First-principles data

Formula; Space group; Functional; S p contribution to the DOS at the Fermi level [%]
RbCu4S3; P4/mmm; DFT-r2SCAN; 48